At the r2SCAN+rVV10 level, the reaction Mg(C5H5)2(g) → MgC5H5* + C5H5* (dissociative adsorption; MgC5H5 goes to the Ga atom and C5H5 to the As atom) at two top atoms that surface each other across a trough (bare Ga and bare As) on GaAs(110) clean surface (1.35 nm² cell) shows a length of the new Mg-Ga bond in the product of 2.65 Å and a length of the new C-As bond in the product of 2.01 Å.